| Formula | Symmetry | Functional | Shear modulus (Hill average) [GPa] | Young's modulus (Hill average) [GPa] | Elastic constant C11 [GPa] | Elastic constant C12 [GPa] | Elastic constant C13 [GPa] | Elastic constant C33 [GPa] |
|---|---|---|---|---|---|---|---|---|
| InAl5As4Sb2 | P3m1 | PET-OMAD-S (machine-learned potential) | 28.19 | 72.75 | 93.89 | 42.42 | 32.21 | 120.7 |